1. clean β-Si3N4(0001) surface, C atom (bonded to H and 2 O, and to N of the surface) of intact adsorbed HCOOH, areal coverage of 0.67 per square nanometer: PBEsol ΔSCF on r2SCAN+rVV10 geometries (remark: not checked against measurements; the surface is metastable, as it has a lower form; at best metastable, as a reacted form is lower) C 1s XPS peak shift on the binding-energy scale (zero at C bonded to H and 2 O in gas-phase HCOOH) -1.12 eV
2. dehydrated a-SiO2 surface carrying free OH groups (1.4 per nm²) alongside strained, exposed Si atoms, C atom (bonded to H, 2 C and Mo; one of 12 alike) of intact adsorbed Mo(C6H6)2, areal coverage of 0.69 per square nanometer: r2SCAN ΔSCF on r2SCAN+rVV10 geometries (remark: not checked against measurements; one small patch, and a learned potential made the glass; the surface is metastable, as it has a lower form) core-level C 1s binding-energy shift (relative to C bonded to H, 2 C and Mo in gaseous Mo(C6H6)2) 1.20 eV, initial-state part of the C 1s shift (relative to C bonded to H, 2 C and Mo in gaseous Mo(C6H6)2) 1.88 eV, final-state (screening) part of the C 1s shift (relative to C bonded to H, 2 C and Mo in gaseous Mo(C6H6)2) -0.68 eV
3. bare anatase TiO2(101), C atom (bonded to 2 H, C and Ga; one of 3 alike) of intact adsorbed GaEt3, coverage 0.86 per nm²: HSE06 ΔSCF on r2SCAN+rVV10 geometries (remark: not checked against measurements) core-level C 1s binding-energy shift relative to C bonded to 2 H, C and Ga in gaseous GaEt3 -1.02 eV
4. bare (001) surface of monoclinic HfO2, C atom (in C5H7O2; bonded to 3 H and C; one of 2 alike) of reacted acetylacetone (enol) (split into C5H7O2 (on Hf) and H (on O)), areal coverage of 0.95 per square nanometer: r2SCAN ΔSCF on r2SCAN+rVV10 geometries (remark: not checked against measurements; the surface is metastable, as it has a lower form; other products may be lower) carbon 1s core-level shift relative to C bonded to 3 H and C in acetylacetone vapour, averaged over 2 such atoms -0.09 eV, initial-state part of the C 1s shift (relative to C bonded to 3 H and C in gaseous Hacac, a mean over 2 such atoms) 1.07 eV, final-state (screening) part of the C 1s shift (relative to C bonded to 3 H and C in gaseous Hacac, a mean over 2 such atoms) -1.16 eV
5. adsorbate-free Pt(111), C atom (in C2H5Al; bonded to 2 H, C and Al) of reacted AlEt3 (split into C2H5Al (on Pt) and 2 × C2H5 (on Pt)), areal coverage of 0.94 per square nanometer: RPBE ΔSCF on r2SCAN+rVV10 geometries (remark: not checked against measurements; other products may be lower) core-level C 1s binding-energy shift (relative to C bonded to 2 H, C and Al in gaseous AlEt3, after adding the adsorbate-free surface's work function) -0.37 eV
6. polar-face SiO2/4H-SiC interface model 4, C atom (bonded to 1 C at 1.52 Å and 3 Si at 1.96 to 2.01 Å; 1.6 Å from the defect's centre; 1.3 Å into the 4H-SiC from the interface at the Si face (0001) of 4H-SiC) at a regular C-C bond with added F (charge +1; 0.2 Å into the 4H-SiC from the interface at the Si face (0001) of 4H-SiC) in a stack: HSE06 ΔSCF (remark: atoms' shifts narrowly missed their lab check; one small model of the interface; the passivant doesn't stay bonded at the defect; a bond of the stack has broken; the named bond stays whole, and another breaks) C 1s binding energy shift with respect to the average in the interior of defect-free 4H-SiC 1.77 eV
7. (111) face of silicon whose topmost atoms each carry a single hydrogen atom, C atom (in C5H3F6O2; bonded to 3 F and C; one of 2 alike) of reacted hexafluoroacetylacetone (enol) (turned into C5H3F6O2 (with H from the slab, on Si)), areal coverage of 0.87 per square nanometer: HSE06 ΔSCF on r2SCAN+rVV10 geometries (remark: not checked against measurements; other products may be lower; less sure, as electrons probably drifted into a level that the hole pulls down) C 1s BE shift relative to the free Hhfac molecule (C bonded to 3 F and C), 2-atom average -1.91 eV
8. clean (010) face of orthorhombic NiSi (Pnma, shortest axis b), C atom (bonded to H, 2 C and Ru; one of 5 alike) of intact adsorbed RuCp2, areal coverage of 0.89 per square nanometer: PBEsol ΔSCF on r2SCAN+rVV10 geometries (remark: not checked against measurements; the thin slab distorts; the surface is metastable, as it has a lower form; partly dissociated, with a bond stretched by over 18%) C 1s core-level shift relative to C bonded to H, 2 C and Ru in gas-phase RuCp2 (adsorbate-free surface's work function added) -0.52 eV
9. clean GaAs(110), C atom (in CH3O; bonded to 3 H and O) of the adsorbed product of the step MeOH → OMe* + H* (MeOH dissociates at a bond to H), areal coverage of 0.74 per square nanometer: r2SCAN ΔSCF on r2SCAN+rVV10 geometries (remark: not checked against measurements; the product may have lower forms) C 1s binding energy shift relative to C bonded to 3 H and O in gas-phase methanol -2.09 eV, initial-state part of the C 1s shift (relative to C bonded to 3 H and O in gaseous MeOH) -0.13 eV, final-state (screening) part of the C 1s shift (relative to C bonded to 3 H and O in gaseous MeOH) -1.96 eV
10. clean RuAl(110), C atom (bonded to 2 H, C and Ru, and to Ru of the surface) of intact adsorbed (2,4-dimethylpentadienyl)(ethylcyclopentadienyl)ruthenium, areal coverage of 1.00 per square nanometer: PBEsol ΔSCF on r2SCAN+rVV10 geometries (remark: not checked against measurements; partly dissociated, with a bond stretched by over 18%) core-level C 1s binding-energy shift (relative to C bonded to 2 H, C and Ru in gaseous Ru(EtCp)(dmpd), after adding the adsorbate-free surface's work function) -0.01 eV
11. bare amorphous Al2O3 substrate, C atom (bonded to 3 H and C) of intact adsorbed EtOH, areal coverage of 0.90 per square nanometer: HSE06 ΔSCF on r2SCAN+rVV10 geometries (remark: not checked against measurements; one small patch, and a learned potential made the glass; at best metastable, as a reacted form is lower) ΔBE(C 1s) relative to the C bonded to 3 H and C in gaseous C2H5OH 0.51 eV
12. hydroxylated monoclinic ZrO2(-111), with 4.5 bridging OH per nm², C atom (bonded to 3 H and C) of intact adsorbed BuOH, coverage 0.75 per nm²: PBEsol ΔSCF on r2SCAN+rVV10 geometries (remark: not checked against measurements; a bond of the surface opens) core-level C 1s binding-energy shift (relative to C bonded to 3 H and C in gaseous BuOH) -0.72 eV
13. clean AlN(10-10), C atom (in C6H18HfN3; bonded to 3 H and N; C-N 1.46 Å) of the adsorbed product of the step Hf(NMe2)4 → Hf(NMe2)3* + NMe2*, areal coverage of 1.08 per square nanometer: HSE06 ΔSCF on r2SCAN+rVV10 geometries (remark: not checked against measurements; the product may have lower forms) core-level shift of C 1s, referenced to C bonded to 3 H and N in isolated Hf(NMe2)4, mean of 8 such atoms -0.62 eV
14. bare Al(111), C atom (bonded to 2 C and O, and to Al of the surface) of intact adsorbed hexafluoroacetylacetone (enol), coverage 0.91 per nm²: PBEsol ΔSCF on r2SCAN+rVV10 geometries (remark: not checked against measurements) core-level C 1s binding-energy shift (relative to C bonded to O and 2 C in gaseous Hhfac, 1.31, 1.36 and 1.52 Å from its heavy neighbours, after adding the adsorbate-free surface's work function) -3.92 eV
15. O-covered Ir(111) (0.25 ML, fcc sites, 2×2), C atom (bonded to 3 H and N; C-N 1.45 Å; one of 2 alike) of intact adsorbed Ta(NMe2)5, areal coverage of 0.98 per square nanometer: RPBE ΔSCF on r2SCAN+rVV10 geometries (remark: not checked against measurements; at best metastable, as a reacted form is lower) C 1s XPS chemical shift vs. C bonded to 3 H and N in gas-phase Ta[N(CH3)2]5 (adsorbate-free surface work function added) -0.27 eV
16. clean Cu2O(111), C atom (in C5HF6O2; bonded to H and 2 C) of reacted hexafluoroacetylacetone (enol) (split into C5HF6O2 (on Cu) and H (on O)), areal coverage of 0.81 per square nanometer: HSE06 ΔSCF on r2SCAN+rVV10 geometries (remark: not checked against measurements; another termination may be more stable; the surface is metastable, as it has a lower form; includes a rearrangement of the slab; other products may be lower; less sure, as electrons probably drifted into a level that the hole pulls down) ΔBE(C 1s) vs. C bonded to H and 2 C in Hhfac(g) -1.87 eV
17. adsorbate-free Ti(0001), C atom (in C2H5O; bonded to 2 H, O and C) of reacted EtOH (split into C2H5O (on Ti) and H (on Ti)), areal coverage of 0.84 per square nanometer: RPBE ΔSCF on r2SCAN+rVV10 geometries (remark: not checked against measurements; other products may be lower) core-level C 1s binding-energy shift (relative to C bonded to 2 H, O and C in gaseous EtOH, after adding the adsorbate-free surface's work function) -1.36 eV
18. adsorbate-free Mo(110), C atom (bonded to 3 C and Ru; one of 2 alike) of intact adsorbed (2,4-dimethylpentadienyl)(ethylcyclopentadienyl)ruthenium, areal coverage of 0.89 per square nanometer: RPBE ΔSCF on r2SCAN+rVV10 geometries (remark: not checked against measurements; partly dissociated, with a bond stretched by over 18%) core-level C 1s binding-energy shift (relative to C bonded to 3 C and Ru in gaseous Ru(EtCp)(dmpd), a mean over 2 such atoms, after adding the adsorbate-free surface's work function) -0.81 eV
19. bare amorphous InGaZnO4, C atom (in C2H6N; bonded to 3 H and N; one of 2 alike) of reacted ZrCp(NMe2)3 (split into C9H17N2Zr (on O and Zn) and C2H6N (on Ga)), coverage 0.86 per nm²: HSE06 ΔSCF on r2SCAN+rVV10 geometries (remark: not checked against measurements; one small patch, and a learned potential made the glass; other products may be lower) C 1s core-level shift relative to C bonded to 3 H and N in gas-phase ZrCp(NMe2)3 0.37 eV
20. hydroxylated (010) surface of β-Ga2O3 with OH densities of 5.8 nm⁻² (terminal) and 5.8 nm⁻² (bridging), C atom (in CHO2; bonded to H and 2 O) of reacted HCOOH (split into CHO2 (on Ga) and H (on O)), areal coverage of 0.73 per square nanometer: PBEsol ΔSCF on r2SCAN+rVV10 geometries (remark: not checked against measurements; other products may be lower; less sure, as electrons probably drifted into a level that the hole pulls down) C 1s XPS peak shift on the binding-energy scale (zero at C bonded to H and 2 O in gas-phase HCOOH) -2.04 eV
21. bare Rh(111), C atom (bonded to 3 H and N) of intact adsorbed HNEtMe, coverage 1.01 per nm²: PBEsol ΔSCF on r2SCAN+rVV10 geometries (remark: not checked against measurements) core-level C 1s binding-energy shift (relative to C bonded to 3 H and N in gaseous HNEtMe, after adding the adsorbate-free surface's work function) -0.62 eV
22. (0001) face of hexagonal-phase La2O3 after hydroxylation, with OH at an areal density of 10.0 nm⁻², C atom (in C4H10AlO; bonded to H, O and 2 C) of the adsorbed product of the step O-H* + AlMe2(OiPr) → O-AlMe(OiPr)* + CH4, areal coverage of 0.83 per square nanometer: r2SCAN ΔSCF on r2SCAN+rVV10 geometries (remark: not checked against measurements; one of several forms of this termination; the surface is metastable, as it has a lower form; the product may have lower forms; a little less sure, as it converged slowly) ΔEB(C 1s) relative to C bound to H, O and 2 C in the free Me2Al(OiPr) molecule -1.53 eV, ΔBE_fs(C 1s) relative to C bonded to H, O and 2 C in gas-phase AlMe2(OiPr) -1.02 eV
23. 4H-carborundum, complex of substitutional vanadium on the silicon site and a native carbon interstitial, 4H polytype, charge -1, on the Si site with 4 C at 1.88 to 1.89 Å and the C site with 4 Si at 1.89 Å, atom: C with 3 Si at 1.81 to 1.83 Å and 1 V at 2.01 Å, 2.0 Å from the defect: r2SCAN ΔSCF (remark: such values missed their lab check) C 1s binding energy shift with respect to the corresponding site in the pristine bulk -1.37 eV, C 1s XPS chemical shift vs. the mean of all carbon sites in the defect-free crystal -1.40 eV, C 1s BE shift due to initial-state effects, relative to the same lattice site in the pristine bulk -1.22 eV, final-state contribution to the C 1s core-level shift relative to the same site in the perfect crystal -0.15 eV
24. H-terminated Si0.5Ge0.5(100)-(2×1) (one H per dimer atom), C atom (in CH3O; bonded to 3 H and O) of reacted HCHO (turned into CH3O (with H from the slab, on Si)), areal coverage of 0.82 per square nanometer: HSE06 ΔSCF on r2SCAN+rVV10 geometries (remark: not checked against measurements; one random arrangement of the alloy; other products may be lower) ΔBE(C 1s) vs. C bonded to 2 H and O in HCHO(g) -3.78 eV
25. adsorbate-free Cu(111), C atom (bonded to 3 F and C; one of 2 alike) of intact adsorbed hexafluoroacetylacetone (enol), areal coverage of 1.14 per square nanometer: r2SCAN ΔSCF on r2SCAN+rVV10 geometries (remark: not checked against measurements) core-level C 1s binding-energy shift (relative to C bonded to 3 F and C in gaseous Hhfac, a mean over 2 such atoms, after adding the adsorbate-free surface's work function) -2.83 eV, initial-state part of the C 1s shift (relative to C bonded to 3 F and C in gaseous Hhfac, a mean over 2 such atoms, after adding the adsorbate-free surface's work function) -0.50 eV, final-state (screening) part of the C 1s shift (relative to C bonded to 3 F and C in gaseous Hhfac, a mean over 2 such atoms, after adding the adsorbate-free surface's work function) -2.33 eV
26. adsorbate-free Ta(110), C atom (in C5MoO5; bonded to O and Mo; one of 2 alike) of the adsorbed product of the step Mo(CO)6 → Mo(CO)5* + CO*, areal coverage of 0.81 per square nanometer: r2SCAN ΔSCF on r2SCAN+rVV10 geometries (remark: not checked against measurements; the product may have lower forms) C 1s core-level shift (work function of the adsorbate-free surface added) with respect to C bound to O and Mo in gaseous molybdenum hexacarbonyl -2.73 eV, initial-state part of the C 1s shift (relative to C bonded to O and Mo in gaseous hexacarbonylmolybdenum, after adding the adsorbate-free surface's work function) -0.20 eV, final-state (screening) part of the C 1s shift (relative to C bonded to O and Mo in gaseous hexacarbonylmolybdenum, after adding the adsorbate-free surface's work function) -2.53 eV
27. clean MgO(100), C atom (bonded to 3 H and N; one of 4 alike) of intact adsorbed SiMe2(NMe2)2, areal coverage of 0.71 per square nanometer: r2SCAN ΔSCF on r2SCAN+rVV10 geometries (remark: not checked against measurements) C 1s binding energy shift relative to C bonded to 3 H and one N in gas-phase SiMe2(NMe2)2 -0.36 eV, ΔBE_initial(C 1s) vs. C bonded to 3 H and N in SiMe2(NMe2)2(g) 0.69 eV, C 1s final-state shift referenced to C bonded to 3 H and N in the free Me2Si(NMe2)2 molecule -1.05 eV